DFT results

Compound; Space group; System; Functional; Remark; Result; experiment
rhombohedral Mg2HfBiO6; R3; (0001) biaxial strain, ε = +1.2%; DFT-PBEsol; -; theoretical band gap 0.0 eV; -
cubic Ag3NO4; P-43m; -; WC; -; density of states within about 0.2 eV of the Fermi level 0.111 states/eV per atom; -
monoclinic Sc3As2Se; C2/c; -; DFT-r2SCAN; -; "density 4.901 g/cm³; mean distance to the nearest neighbour 2.706 Å; lattice constant a 6.719 Å; lattice constant b 11.61 Å; lattice constant c 6.705 Å; β of the conventional cell 109.5 °"; -
hexagonal Ni7Sn; P-6m2; -; r2SCAN+rVV10; -; "density of states within about 0.2 eV of the Fermi level 1.222 states/eV per atom; spin polarisation near the Fermi level -69.90 %; largest spin moment on one atom 0.796 μB"; -
monoclinic MnGeSe4; C2/m; -; MS0; -; theoretical band gap 0.0 eV; -
tetragonal Pt5Ag; P4/mmm; (100) biaxial strain, ε∥ = +1.6%, ε⊥ = 0; WC; -; density of states within about 0.2 eV of the Fermi level 1.509 states/eV per atom; -
TaNb6MoC4; P3m1; -; DFT-r2SCAN; -; volume 14 Å³/atom; -
Ba2Ca4TiO8; I4/mmm; on the lattice of Ba2Sr4TiO8; DFT-r2SCAN; -; "onset of strong absorption (10 per μm) 3.736 eV; reflectance at 589 nm 11.80 %; refractive index at 589 nm 2.046; extinction coefficient at 589 nm 0.000; refractive index at 193 nm 2.079; extinction coefficient at 193 nm 0.901"; -
Ta12NiRh3; Fm-3; -; DFT-PBEsol; -; volume 17 Å³/atom; -
α-BiFeO3; -; -; DFT-PBEsol; -; "hole mass (harmonic mean over directions) 2.931 m_e; largest spin moment on one atom 3.521 μB"; ordered moment 3.7 μB (perovskite, for Fe, neutron diffraction)
W2Ta3Ni; P4/mmm; -; DFT-HSE06; -; elastic Debye temperature 302.4 K; -
monoclinic In4SiS4; Cc; +2% uniaxial strain parallel to [010]; DFT-PBEsol; -; mean electron effective mass 0.24 m_e; -
rhombohedral Na2CdSnCl6; R3; -; DFT-PBEsol; -; "shear modulus (Hill average) 9.32 GPa; Young's modulus (Hill average) 25.29 GPa; elastic constant C11 41.17 GPa; elastic constant C12 23.69 GPa; elastic constant C13 24.13 GPa"; -
rhombohedral NaIn2TiCl6; R-3; -; PET-OMat-S (machine-learned potential); without LO-TO splitting; highest zone-center phonon frequency 275 cm-1; -
VSeS; Pm; -; vdW-DF; -; "density of states within about 0.4 eV of the Fermi level 0.531 states/eV per atom; spin polarisation near the Fermi level -6.88 %; largest spin moment on one atom 0.850 μB"; -
orthorhombic TiGa2; Cmmm; +2.4% uniaxial strain parallel to [010]; DFT-r2SCAN; -; "density of states within about 0.2 eV of the Fermi level 0.416 states/eV per atom; energy relative to the unstrained cell 3.976 meV/atom; uniaxial stress, positive in tension 3.798 GPa"; -
cubic VCu7; Fm-3m; -; PBEsol+DMFT; -; "largest lasting moment of a d shell in the paramagnet 2.919 μB; largest instantaneous moment of a d shell 3.207 μB"; -
trigonal MgHgS2; P3m1; -; DFT (LDA); -; "hole mass (harmonic mean over directions) 0.297 m_e; shear modulus (Hill average) 13.45 GPa; Young's modulus (Hill average) 37.70 GPa; elastic constant C11 83.08 GPa; elastic constant C12 58.19 GPa"; -
rhombohedral Mg2InSbO6; R3; -; PBEsol+D3(BJ); -; mean electron effective mass 0.30 m_e; -
cubic Ir2ZnGa; Fm-3m; -; PET-MAD-S 1.6 (machine-learned potential); -; "shear modulus (Hill average) 105.7 GPa; Young's modulus (Hill average) 273.5 GPa; elastic constant C11 365.8 GPa; elastic constant C12 149.8 GPa; elastic constant C44 104.1 GPa; Poisson's ratio (Hill average) 0.294"; -
triclinic C4H4Cl2; P-1; -; PET-OMAD-S+D3(BJ) (machine-learned potential); -; volume 13 Å³/atom; -
cubic CrFe2Al; F-43m; -; DFT-r2SCAN; -; net magnetic moment 1.9 μB/atom; CrFe2Al (L21, Fm-3m): saturation moment per atom 0.417 μB (4.2 K)
Ta4CuAgGa2; Pm; -; PET-OMat-S (machine-learned potential); -; lowest optical phonon at the zone centre (negative if imaginary) 58.89 cm⁻¹; -
tetragonal MnFe4Co2Pt; I4/mmm; -; MACE-MPA-0 (machine-learned potential); -; lowest optical phonon at the zone centre (negative if imaginary) 24.23 cm⁻¹; -